Calculations on the rutile titanium(IV) oxide (110) surface (9.8 Å thin film) with MACE-MPA-0 (machine-learned potential) yield a surface energy per unit area of 0.57 J m⁻². Experiment gives TiO2 (rutile, P42/mnm) a mean surface energy of 2.2 J/m² (surface enthalpy).